First-principles data

With r²SCAN, we obtain for TiBe3 in R-3m a mean Bader basin volume (Ti) of 11.1 Å³ and a mean Bader basin volume (Be) of 9.9 Å³.
Calculations on In3Pd12W in No. 123 with r²SCAN yield a shear modulus of 66.2 GPa, a Young's modulus of 176 GPa, a Poisson ratio of 0.33, a density of 11.9 g/cm³, a hydrostatic bulk modulus of 173 GPa and a universal anisotropy index of 0.51.
Calculations on Ag5Au4Al2 in P2/m with r²SCAN yield a volume of 17.3 Å³ per atom.
Calculations on YMg2CBi in No. 123 with HSE06 yield a calculated band gap of 0.00 eV.
Calculations on Bi3GaIn12 in No. 123 with r²SCAN yield an absorption of a small sphere in water (400 to 700 nm) of 6.4 μm²/μm³ and an absorption of a small sphere in water (700 to 1350 nm) of 1.4 μm²/μm³.
With r²SCAN, we obtain for Ga3Ag5 in No. 71 an interband ε2 (3 eV) of 10 and an interband ε2 (5 eV) of 3.4.
Calculations on GdK3As2S8 in No. 15 with r²SCAN+rVV10 yield a nearest neighbours (As–S) of 2.13 Å, a nearest neighbours (Gd–S) of 2.79 Å and a nearest neighbours (K–S) of 3.12 Å.
Calculations on CeMgPt in P-62m with r²SCAN yield an interband ε2 (0.5 eV) of 83, an interband ε2 (0.75 eV) of 43, an interband ε2 (1 eV) of 36, an interband ε2 (1.25 eV) of 27, an interband ε2 (1.5 eV) of 20 and an interband ε2 (2 eV) of 16.
Calculations on NaSCN·2H2O in No. 2 with r²SCAN+rVV10 yield an electrons per atom (filled shells, H 1s) of 0.4, a band centre from the valence band top (filled shells, H 1s) of -7.15 eV, an electrons per atom (filled shells, S 3p) of 4.3 and a band centre from the valence band top (filled shells, S 3p) of -1.76 eV.
With r²SCAN+rVV10, we obtain for Tl2LiBr3 in No. 62 a mean Bader charge (Li) of 0.89 e, a mean Bader charge (Tl) of 0.68 e and a mean Bader charge (Br) of -0.75 e.
Calculations on C19H18O2 in No. 4 with r²SCAN+rVV10 yield a calculated band gap of 3.07 eV.
Calculations on ZnIr2Ni8 in No. 12 with r²SCAN yield a magnetisation of 0.58 T and a spin polarisation at Fermi level of -57 %.
With r²SCAN+rVV10, we obtain for C14H13NOS in No. 4 a volume of 9.6 Å³ per atom.
Calculations on Sn3S2I2 in No. 12 with r²SCAN+rVV10 yield a nearest neighbours (Sn–S) of 2.68 Å and a nearest neighbours (Sn–I) of 3.12 Å.
With r²SCAN, we obtain for Ba2RuO6H in No. 8 a distance to the next valence band of its spin of 0.84 eV.
With r²SCAN+rVV10, we obtain for InBiS2 in No. 11 a mean Bader basin volume (Bi) of 35.0 Å³, a mean Bader basin volume (In) of 15.3 Å³ and a mean Bader basin volume (S) of 27.6 Å³.
With r²SCAN, we obtain for Al2AgCa5 in No. 140 a bulk modulus of 29 GPa.
Calculations on Mo4V3Ti2 in No. 164 with r²SCAN yield a net magnetic moment of 0.00 μB per atom.
Calculations on PdCd2F8 in No. 12 with r²SCAN shifted to the HSE06 gap yield a refractive index at 589 nm (at 4° from c) of 1.71, a refractive index at 589 nm (along b) of 1.77 and a refractive index at 589 nm (nearly perpendicular to the bc plane) of 1.82.
Calculations on C22H15Cl2O6P in No. 1 with r²SCAN+rVV10 yield an electrons per atom (filled shells, C 2p) of 2.7, a band centre from the valence band top (filled shells, C 2p) of -4.21 eV, an electrons per atom (filled shells, H 1s) of 0.7, a band centre from the valence band top (filled shells, H 1s) of -5.21 eV, an electrons per atom (filled shells, P 3p) of 2.0 and a band centre from the valence band top (filled shells, P 3p) of -5.74 eV.
With r²SCAN, we obtain for AlCo5Mg2B2 in No. 127 a mean Bader charge (Mg) of 1.61 e, a mean Bader charge (Co) of -0.81 e, a mean Bader charge (Al) of 1.77 e and a mean Bader charge (B) of -0.48 e.
Calculations on MnHfB4 in No. 55 with r²SCAN yield a largest spin moment within a sphere of 1.65 μB and a best other order less best altermagnet of -15 meV per magnetic atom.
With HSE06, we obtain for MgCa2BaSi2O8 in No. 164 a calculated least direct gap of 6.59 eV and a calculated band gap with spin-orbit coupling of 6.60 eV.
Calculations on GaCo2LaN in No. 63 with r²SCAN yield an elastic constant (C44) of 55.6 GPa, an elastic constant (C55) of 87.4 GPa and an elastic constant (C66) of 65.4 GPa.
Calculations on SrLa5Sn3 in P63/mcm with r²SCAN yield a states at the Fermi level per eV per atom of its element (Sr 4d) of 0.42, a states at the Fermi level per eV per atom of its element (La 5d) of 0.64, a states at the Fermi level per eV per atom of its element (La 4f) of 0.076, a states at the Fermi level per eV per atom of its element (Sn 5s) of 0.014 and a states at the Fermi level per eV per atom of its element (Sn 5p) of 0.15.
With r²SCAN, we obtain for FeMnSi2 in No. 123 a nearest neighbours (Fe–Si) of 2.38 Å and a nearest neighbours (Mn–Si) of 2.38 Å.
Calculations on Rh6Mn5Sb in No. 71 with r²SCAN yield a field gradient Vzz (Sb) of 0.94 ×10²¹ V/m², a field gradient's asymmetry (Sb) of 0.16, a quadrupole coupling size (Sb) of 12.3 MHz and a highest NQR line (Sb) of 3.67 MHz.
With r²SCAN+rVV10, we obtain for C28H28Cu2I2N6S2 in No. 2 an energy above hull of 207 meV/atom, a cohesive energy of 4.84 eV/atom, a density of 2.00 g/cm³ and a formation energy with spin-orbit coupling of -0.023 eV/atom.
Calculations on ZnAuCuNb in No. 99 with r²SCAN yield a resistivity times mean free path along worst axis of 14.9 ×10⁻¹⁶ Ω m².
Calculations on HfMn3Pt12 in P4/mmm with r²SCAN yield a states at the Fermi level of 0.69 per eV per atom.
With r²SCAN shifted to the HSE06 gap, we obtain for LaSiP3 in No. 33 a calculated onset above band gap of 0.39 eV, an onset of direct absorption at 10 per μm of 2.32 eV, a direct absorption at 589 nm of 6.2 per μm and an efficiency of an ideal solar cell 0.5 μm thick by direct absorption of 22.1 %.
Calculations on GaCr2Mo in No. 131 with r²SCAN yield a states at the Fermi level per eV per atom of its element (Mo 4d) of 0.63, a states at the Fermi level per eV per atom of its element (Cr 3d) of 0.55, a states at the Fermi level per eV per atom of its element (Ga 4s) of 0.019 and a states at the Fermi level per eV per atom of its element (Ga 4p) of 0.16.